r2SCAN+U+rVV10 gives TlCr2Br6 (space group P-31m) a resistivity times mean free path along worst axis of 205 ×10⁻¹⁶ Ω m² and a spin polarisation of current of 100 %.